Calculated properties

## MgZnW$_2$O$_8$ (P2), biaxially strained by +1% in the (001) plane
DFT (PBEsol) results
computed band gap: 2.9 eV